Calculated properties

r2SCAN+rVV10 run on a-Si3N4 surface at coverages of 4.3 nm⁻² for NH2 and 4.3 nm⁻² for NH, surface Si atom (bonded to 4 N; 3.5 Å below the adsorbate-free surface's top heavy atom) beside reacted HfBr4 (split into Br3Hf (on N) and Br (on Si)), adsorption density 0.86 nm⁻² (remark: one small patch, and a learned potential made the glass; the surface is metastable, as it has a lower form; other products may be lower) finished: shortest Si–N bond = 1.72 angstrom, Si-N bond length (max) = 1.77 angstrom
r2SCAN+rVV10 run on dehydrated a-SiO2 (strained, exposed Si sites, 1.4 free OH nm⁻²), Si atom (bonded to 2 N and 2 C) of intact adsorbed SiMe2(NMe2)2, adsorption density 0.69 nm⁻² (remark: one small patch, and a learned potential made the glass; the surface is metastable, as it has a lower form) finished: shortest Si–N bond = 1.71 angstrom, Si-N bond length (max) = 1.87 angstrom, shortest Si–C bond = 1.84 angstrom, Si-C bond length (max) = 1.85 angstrom, vertical distance above the highest heavy atom of the adsorbate-free surface = 1.0 angstrom